Calculated properties

compound	system	theory	remark	result
bare zinc-blende ZnS(110)	C atom (bonded to 3 H and C; one of 2 alike) of intact adsorbed acetylacetone (enol), 0.82 nm⁻² coverage	r²SCAN ΔSCF on r²SCAN+rVV10 geometries	its lab check passed, but had no case like this	C 1s core-level binding energy (CLBE, from the surface's pre-adsorption vacuum level, aligned to one measured peak) 291.15 eV
hydroxylated monoclinic HfO2(001), with 7.6 bridging OH per nm²	C atom (in C7H12HfNO; bonded to 3 H and N; one of 2 alike) of the adsorbed product of the step O-Hf(C5H5)(NMe2)2* + H2O → O-Hf(C5H5)(NMe2)(OH)* + HNMe2 (earlier: HfCp(NMe2)3 binds at O-H and loses NMe2 as HNMe2), coverage 0.95 per nm²	PBEsol ΔSCF on r²SCAN+rVV10 geometries	its lab check passed, but had no case like this; the product may have lower forms	C 1s core-level binding energy (CLBE, from the surface's pre-adsorption vacuum level, aligned to one measured peak) 290.32 eV
clean (110) surface of molybdenum	C atom (in C10H9Ni; bonded to H and 2 C, and to Mo of the surface; one of 3 alike) of reacted NiCp2 (split into C10H9Ni (on Mo) and H (on Mo)), 0.89 nm⁻² coverage	RPBE ΔSCF on r²SCAN+rVV10 geometries	its lab check passed, but had no case like this; other products may be lower	C 1s core-level binding energy (CLBE, Fermi-level reference, aligned to one measured peak) 283.87 eV
TaN(100) (cubic, clean, distorted)	C atom (bonded to H, 2 C and Zr; one of 5 alike) of intact adsorbed ZrCp(NMe2)3, 0.65 nm⁻² coverage	r²SCAN ΔSCF on r²SCAN+rVV10 geometries	its lab check passed, but had no case like this; the thin slab distorts; the surface is metastable, as it has a lower form; the slab is probably too thin, so it may be 0.4 eV off; the hole is probably overscreened in this small cell; a charge-transfer final state, so the main line may lie higher	C 1s core-level binding energy (CLBE, Fermi-level reference, aligned to one measured peak) 285.40 eV
clean (111) surface of aluminum	C atom (in C6H14N; bonded to 3 H and C; one of 4 alike) of the adsorbed product of the step SiH3(NiPr2) → SiH3* + NiPr2*, 0.91 nm⁻² coverage	RPBE ΔSCF on r²SCAN+rVV10 geometries	its lab check passed, but had no case like this; the product may have lower forms	C 1s core-level binding energy (CLBE, Fermi-level reference, aligned to one measured peak) 284.65 eV
wurtzite ZnO(10-10) face after fluorination to 11.9 F atoms per nm²	C atom (bonded to 3 H and N; one of 2 alike) of intact adsorbed SiMe3(NMe2), 0.75 nm⁻² coverage	r²SCAN ΔSCF on r²SCAN+rVV10 geometries	its lab check passed, but had no case like this; the surface is metastable, as it has a lower form; a bond of the surface opens	C 1s core-level binding energy (CLBE, from the surface's pre-adsorption vacuum level, aligned to one measured peak) 292.23 eV
OH-terminated α-cristobalite SiO2(101) bearing 4.9 single Si–OH groups per square nanometer	C atom (in C3H8O3V; bonded to H, O and 2 C) of the adsorbed product of the step O-VO(OiPr)2* + H2O → O-VO(OH)(OiPr)* + iPrOH (earlier: VO(OiPr)3 binds at O-H and loses OiPr as iPrOH), 0.61 nm⁻² coverage	r²SCAN ΔSCF on r²SCAN+rVV10 geometries	its lab check passed, but had no case like this; the product may have lower forms	C 1s core-level binding energy (CLBE, from the surface's pre-adsorption vacuum level, aligned to one measured peak) 292.18 eV
(0001) surface of AlN with three fluorine atoms for every four outermost aluminum atoms	C atom (bonded to 3 H and C) of intact adsorbed acetic acid, 1.00 nm⁻² coverage	PBEsol ΔSCF on r²SCAN+rVV10 geometries	its lab check passed, but had no case like this; the slab has an unscreened polarization field; the slab's own field lowers the top's lines by roughly 0.55 eV against the substrate's; a bond of the surface opens	C 1s core-level binding energy (CLBE, from the surface's pre-adsorption vacuum level, aligned to one measured peak) 292.05 eV
(0001) face of hexagonal-phase La2O3 after hydroxylation, with OH at an areal density of 10.0 nm⁻²	C atom (bonded to H and 2 C; one of 5 alike) of intact adsorbed aniline, 0.83 nm⁻² coverage	r²SCAN ΔSCF on r²SCAN+rVV10 geometries	its lab check passed, but had no case like this; one of several forms of this termination; the surface is metastable, as it has a lower form; a bond of the surface opens; a little less sure, as it converged slowly	C 1s core-level binding energy (CLBE, from the surface's pre-adsorption vacuum level, aligned to one measured peak) 288.93 eV
β-Si3N4(0001) surface with 6.0 F and 6.0 NH per nm²	C atom (bonded to 3 H and Al; one of 2 alike) of intact adsorbed AlMe2Cl, 0.67 nm⁻² coverage	r²SCAN ΔSCF on r²SCAN+rVV10 geometries	its lab check passed, but had no case like this	C 1s core-level binding energy (CLBE, from the surface's pre-adsorption vacuum level, aligned to one measured peak) 288.48 eV
hydroxylated β-Ga2O3(010), with 5.8 terminal OH and 5.8 bridging OH per nm²	C atom (in C2H5Ga; bonded to 2 H, C and Ga) of the adsorbed product of the step O-H* + O-GaEt2* → (O)2GaEt* + C2H6 (earlier: GaEt3 binds at O-H and loses Et as C2H6), coverage 0.73 per nm²	r²SCAN ΔSCF on r²SCAN+rVV10 geometries	its lab check passed, but had no case like this; the product may have lower forms	C 1s core-level binding energy (CLBE, from the surface's pre-adsorption vacuum level, aligned to one measured peak) 288.58 eV
clean (111) surface of rhodium	C atom (bonded to 3 H and C; one of 3 alike) of intact adsorbed tBuOH, 1.01 nm⁻² coverage	r²SCAN ΔSCF on r²SCAN+rVV10 geometries	its lab check passed, but had no case like this	C 1s core-level binding energy (CLBE, Fermi-level reference, aligned to one measured peak) 284.54 eV
surface-hydroxylated anatase TiO2(001) (4.7 OH_t/nm²)	C atom (in C8H26N4Zr; bonded to 3 H and N; one of 8 alike) of reacted Zr(NMe2)4 (turned into C8H26N4Zr (with H2 from the slab, on O)), 0.78 nm⁻² coverage	PBEsol ΔSCF on r²SCAN+rVV10 geometries	its lab check passed, but had no case like this; the real surface's full reconstruction is left out; other products may be lower	C 1s core-level binding energy (CLBE, from the surface's pre-adsorption vacuum level, aligned to one measured peak) 291.12 eV
clean (0001) surface of ruthenium	C atom (in C14H18Ru; bonded to 2 C and Ru, and to Ru of the surface) of reacted Ru(EtCp)2 (rearranged), 0.99 nm⁻² coverage	r²SCAN ΔSCF on r²SCAN+rVV10 geometries	its lab check passed, but had no case like this; other products may be lower	C 1s core-level binding energy (CLBE, Fermi-level reference, aligned to one measured peak) 283.76 eV
amorphous Ta2O5 with 4.7 OH groups/nm²	C atom (in CH3AlCl; bonded to 3 H and Al) of the adsorbed product of the step O-H* + AlMe2Cl → O-AlMeCl* + CH4, 0.79 nm⁻² coverage	HSE06 ΔSCF on r²SCAN+rVV10 geometries	its lab check passed, but had no case like this; one small patch, and a learned potential made the glass; the surface is metastable, as it has a lower form; the product may have lower forms	C 1s core-level binding energy (CLBE, from the surface's pre-adsorption vacuum level, aligned to one measured peak) 287.64 eV
amorphous Al2O3 with 7.2 OH groups/nm²	C atom (bonded to 2 H and 2 C; C-C 1.52 to 1.53 Å) of intact adsorbed BuPO3H2, 0.45 nm⁻² coverage	r²SCAN ΔSCF on r²SCAN+rVV10 geometries	its lab check passed, but had no case like this; one small patch, and a learned potential made the glass; the surface is metastable, as it has a lower form	C 1s core-level binding energy (CLBE, from the surface's pre-adsorption vacuum level, aligned to one measured peak) 290.03 eV
clean (110)-oriented InP surface	C atom (bonded to 3 H and N; one of 6 alike) of intact adsorbed HfCp(NMe2)3, 0.68 nm⁻² coverage	PBEsol ΔSCF on r²SCAN+rVV10 geometries	its lab check passed, but had no case like this	C 1s core-level binding energy (CLBE, from the surface's pre-adsorption vacuum level, aligned to one measured peak) 291.11 eV
clean Si(111)(2×2), adatom–rest-atom model	C atom (bonded to 3 H and C) of intact adsorbed acetic acid, 0.65 nm⁻² coverage	PBEsol ΔSCF on r²SCAN+rVV10 geometries	the real surface's full reconstruction is left out; at best metastable, as a reacted form is lower; a bond of the surface opens	C 1s core-level binding energy (CLBE, from the surface's pre-adsorption vacuum level, aligned to one measured peak) 289.63 eV
clean (100) surface of copper	C atom (bonded to 3 H and C) of intact adsorbed acetic acid, 0.99 nm⁻² coverage	PBEsol ΔSCF on r²SCAN+rVV10 geometries	the hole is probably overscreened in this small cell; a charge-transfer final state, so the main line may lie higher	C 1s core-level binding energy (CLBE, Fermi-level reference, aligned to one measured peak) 286.20 eV
clean (110) surface of tungsten	C atom (bonded to H and 2 C, and to 3 W of the surface) of intact adsorbed Pt(MeCp)Me3, 0.88 nm⁻² coverage	r²SCAN ΔSCF on r²SCAN+rVV10 geometries	its lab check passed, but had no case like this; partly dissociated, with a bond stretched by over 18%; at best metastable, as a reacted form is lower	C 1s core-level binding energy (CLBE, Fermi-level reference, aligned to one measured peak) 284.51 eV
bare GaAs(110)	C atom (bonded to 3 H and Al; one of 2 alike) of intact adsorbed AlMe3, coverage 0.74 per nm²	r²SCAN ΔSCF on r²SCAN+rVV10 geometries	its lab check passed, but had no case like this	C 1s core-level binding energy (CLBE, from the surface's pre-adsorption vacuum level, aligned to one measured peak) 288.45 eV
Si0.5Ge0.5(100) passivated with OH on the Si end and H on the Ge end of every dimer, switching sides from one dimer to the next in the row	C atom (in C4F6; bonded to 2 C and F) of reacted hexafluorobutadiene (inserted into a surface Ge-Si bond), 0.82 nm⁻² coverage	r²SCAN ΔSCF on r²SCAN+rVV10 geometries	its lab check passed, but had no case like this; one random arrangement of the alloy; other products may be lower; less sure, as electrons probably drifted into a level that the hole pulls down	C 1s core-level binding energy (CLBE, from the surface's pre-adsorption vacuum level, aligned to one measured peak) 292.09 eV
bare 4H-SiC(11-20)	surface C atom (bonded to H and 3 Si; level with the adsorbate-free surface's top heavy atom) beside reacted MeOH (split into CH3O (on Si) and H (on C)), coverage 0.93 per nm²	PBEsol ΔSCF on r²SCAN+rVV10 geometries	other products may be lower	C 1s core-level binding energy (CLBE, from the surface's pre-adsorption vacuum level, aligned to one measured peak) 288.98 eV; C 1s core-level shift with respect to the substrate line 0.88 eV
clean (110) surface of tantalum	C atom (in C5H12AlO; bonded to 3 H and C, and to Ta of the surface) of reacted AlMe2(OiPr) (split into C5H12AlO (on Ta) and H (on Ta)), 0.81 nm⁻² coverage	PBEsol ΔSCF on r²SCAN+rVV10 geometries	its lab check passed, but had no case like this; other products may be lower	C 1s core-level binding energy (CLBE, Fermi-level reference, aligned to one measured peak) 284.69 eV